Calculated properties

With HSEsol, we obtain for monoclinic HfZrPt₂Se₈ (space group #12) (remark: doubtful: it includes the strain energy of another functional's geometry) an energy relative to the composition-weighted average of HfPtSe₄ and ZrPtSe₄ in their P2/m forms of 0.277 meV per atom.